DFT results

At the r2SCAN+rVV10//rev-vdW-DF2 level, the surface step Pt(COD)* → Pt* + COD* on Pt(111) (cod: 1,5-cyclooctadiene) (remark: the same calculation in rev-vdW-DF2 missed its lab check; a much lower path may exist; DFT didn't follow the whole path) shows an activation barrier from the adsorbed reactant of 2.09 eV.
According to ωB97X-D3(BJ), the reactant complex of the gas-phase oxygen transfer Ru(cymene) + N2O → RuO(cymene) + N2 (triplet; cymene: p-cymene) has a Ru-N distance (additional bond between the two reactants) of 2.21 Å, a Ru-N Mayer bond order (additional bond between the two reactants) of 0.42, a total Hirshfeld charge on the first reactant's atoms of 0.39 e and a net spin population on the first reactant's atoms of 1.03.